Calculated properties

r²SCAN run on TaW3 [Immm], (010) surface, 4.5 Å film finished: mean distance to the closest neighbouring atom = 2.649 Å, z_max − z_min of the slab's atomic positions = 2.401 Å, minimum distance between any two atoms = 2.583 Å
HSE06 run on (1 0 0)-oriented tetragonal Rb2N3I surface [P4/mbm], t_film = 9.3 Å finished: mean distance to the closest neighbouring atom = 2.216 Å, z_max − z_min of the slab's atomic positions = 7.589 Å, minimum distance between any two atoms = 1.161 Å
r²SCAN run on (1 0 1)-oriented tetragonal Ta4Ir5Zn surface [P4/mmm], t_film = 11.4 Å finished: mean distance to the closest neighbouring atom = 2.639 Å, z_max − z_min of the slab's atomic positions = 10.54 Å, minimum distance between any two atoms = 2.527 Å
r²SCAN run on (0 1 0)-oriented orthorhombic Au8Ag3Al2 surface [Cmmm], t_film = 14.9 Å finished: mean distance to the closest neighbouring atom = 2.622 Å, z_max − z_min of the slab's atomic positions = 14.44 Å, minimum distance between any two atoms = 2.499 Å